Calculated properties

- LuNiP (space group F-43m), neutral Cu interstitial, 24-atom cell: DFT (PBEsol) maximum atomic displacement in the host lattice 0.106 Å
- RuRh (space group R-3m), neutral oxygen interstitial (O_i), 32-atom cell: DFT (PBE) maximum atomic displacement in the host lattice 0.189 Å
- Na2Ti2Sb2O (space group I4/mmm), neutral antimony interstitial (Sb_i), 35-atom cell: DFT (PBEsol) maximum atomic displacement in the host lattice 0.786 Å